Simulation summary

According to ωB97M-V//r²SCAN+rVV10, the reaction Zr* + 4 F* + 3 CH4(g) → ZrF(CH3)3(g) + 3 HF(g) at the added Zr atom (originally bonded to 6 F) on β-ZrF$_{4}$(100) bearing one additional ZrF$_{4}$ unit (1.54 nm² surface cell) (remark: r2SCAN+rVV10 missed its lab check on which materials etch) has an overall reaction energy per removed atom of 9.33 eV.

According to rev-vdW-DF2//r²SCAN+rVV10, the reaction Hf* + 4 F* + Hacnac(g) → Hf vacancy + HfF3(acnac)(g) + HF(g) (acnac = 4-iminopent-2-en-2-olate) at a top Hf atom (originally bonded to already come out onto the surface, 6.3 Å from its site, and has 6 F) on fluorinated monoclinic HfO2(-111), with 18.3 F per nm² (in a rebuilt form of the surface, 1.31 nm² cell) (remark: r2SCAN+rVV10 missed its lab check on which materials etch; the surface has many rebuilt forms, and lower ones may exist; the surface is metastable, as it has a lower form) has an overall reaction energy per removed atom of 2.10 eV.

At the ωB97M-V//r²SCAN+rVV10 level, the etch reaction AlF3(s) + Hhfac(g) → AlF2(hfac)(g) + HF(g) of AlF$_{3}$ bulk in R-3c (remark: only r2SCAN+rVV10 has a lab check's verdict) shows an overall reaction energy per removed atom of 2.32 eV.

According to r²SCAN+rVV10, the reaction Hf* + 4 F* + 4 SiI4(g) → Hf vacancy + HfI4(g) + 4 SiFI3(g) at a top Hf atom (originally bonded to 6 F) on amorphous HfF4 (1.39 nm² cell) (remark: this method missed its lab check on which materials etch; one site of one small amorphous model) has an overall reaction energy per removed atom of 2.02 eV.

According to HSE06-D3(BJ)//r²SCAN+rVV10, the reaction Al* + 3 F* + H(Me2amd)(g) → Al vacancy + AlF2(Me2amd)(g) + HF(g) (Me2amd = N,N'-dimethylacetamidinate) at a top Al atom (originally bonded to 3 O and 3 F) on fluorinated α-Al$_{2}$O$_{3}$(0001), θ(F) = 15.3 nm⁻² (1.37 nm² surface cell) (remark: r2SCAN+rVV10 missed its lab check on which materials etch) has an overall reaction energy per removed atom of 4.12 eV.

According to RPBE//r²SCAN+rVV10, the etch reaction NiCl2(s) + CH4(g) → NiCl(CH3)(g) + HCl(g) of NiCl$_{2}$ bulk in R-3m (remark: only r2SCAN+rVV10 has a lab check's verdict) has an overall reaction energy per removed atom of 2.69 eV.